{"formula": "a-SiO₂ terminated by OSi(CH3)3 (2.1 nm⁻²) and OH (2.1 nm⁻²)", "case": "C atom (in C5H10O2; bonded to 4 C) of reacted tBuCOOH (turned into C6H13O2 (with CH3 from the slab, on Si)), adsorbate coverage of 0.69 per nm²", "xc": "r²SCAN+rVV10", "remark": "one small patch, and a learned potential made the glass; the surface is metastable, as it has a lower form; other products may be lower", "d_min(C–C) [Å]": 1.53, "length of the longest carbon–carbon bond [Å]": 1.55, "height above the topmost non-hydrogen atom of the adsorbate-free surface [Å]": 1.4}
{"formula": "Co", "sg": "No. 225", "case": "under (111)[-1-12] shear, all other stress components relaxed", "xc": "r2SCAN meta-GGA", "remark": "past the first instability in PBEsol", "true shear stress at a shear strain of 17.5% [GPa]": 15.0, "true shear stress at a shear strain of 18.6% [GPa]": 15.2, "true shear stress at a shear strain of 19.2% [GPa]": 15.1, "true shear stress at a shear strain of 20.1% [GPa]": 14.8, "true shear stress at a shear strain of 21% [GPa]": 14.4}
{"formula": "heavily B-doped Si₃Ge (P-4m2) with 1.04% substitution on the Si sublattice (3.8×10²⁰ cm⁻³)", "case": "ordered alloy, periodic charge-neutral dopants, site bordering 4 Si, lattice of the undoped alloy from r2SCAN, site point group -42m, no spin-orbit coupling", "xc": "TASK on r²SCAN geometries", "remark": "not checked against measurements; another form is close in energy, and other methods may prefer it", "free-hole count per dopant": 1}
{"formula": "theta-Al₂O₃", "case": "Al vacancy defect neighboring substitutional N on the O site, charge 0, spin 1, on the Al site with 4 O at a mean 1.77 Å and the O site with 3 Al at a mean 1.83 Å, about Cs symmetry, nucleus: Al with 4 O at 1.76 to 1.84 Å and 1 N at 2.30 Å, 2.3 Å from the atom with the most spin, mean of 2 alike", "xc": "PBEsol on HSE06 geometries", "remark": "the isotropic part lacks core polarization", "isotropic ²⁷Al HFCC [MHz]": -0.96, "b(²⁷Al) = (A∥ − A_iso)/2 [MHz]": 1.87}
{"formula": "Ge(111) with a full layer of H, one on each top Ge atom", "case": "etch step (*Ge)SiBr3 + Br(g) → *Ge• + SiBr4(g) (Br• breaking the last Si-Ge back bond, from the Si side), 1.25 nm² surface cell", "xc": "HSE06-D3(BJ)//r²SCAN+rVV10", "remark": "this method missed its lab check on barriers; a barrierless path may exist; its electronic state is in doubt; semilocal DFT tends to lower or remove radicals' barriers; without the halogen atom's spin-orbit coupling", "transition-state energy vs. reactants at infinite separation [eV]": 0.02}
{"formula": "clean β-Ga₂O₃(010)", "case": "top Ga atom (originally bonded to 3 O) carrying 3 dmae (the surface has 3 H on its O atoms; dmae = 2-dimethylaminoethoxide), 1.37 nm² surface cell", "xc": "r²SCAN+rVV10", "remark": "a state may be metastable; crowded by its periodic images; the surface is metastable, as it has a lower form", "Ga Bader charge [e]": 1.99, "total net charge on the ligands (Bader) [e]": -1.83, "Ga atom outward displacement [Å]": 0.42, "shortest bond length between the Ga atom and the surface [Å]": 1.83, "number of remaining Ga–surface bonds": 2}
{"formula": "HCHO(ads) on Rh(111) at a preadsorbed hfac coverage of 1.3 nm⁻²", "case": "1.57 nm² cell, hfac: hexafluoroacetylacetonate", "xc": "rev-vdW-DF2", "remark": "this method missed its lab check on clean surfaces; the clean surface's cell may differ in width", "shift in adsorption energy vs. the clean surface (positive if weaker) [eV]": -0.07}
{"formula": "RhSi", "sg": "Pnma", "case": "He migration by the interstitial mechanism, on the way He takes a site of Si and pushes that atom out, in the fastest direction, along [010], under 1 bar of He, as if the solution stayed dilute and no compound formed", "xc": "r²SCAN + harmonic transition-state theory", "remark": "not checked against measurements", "common logarithm of the permeability coefficient in atoms per metre per second at 100 °C": -48.1, "common logarithm of the permeability coefficient in atoms per metre per second at 400 °C": -19.5, "common logarithm of the permeability coefficient in atoms per metre per second at 800 °C": -6.2}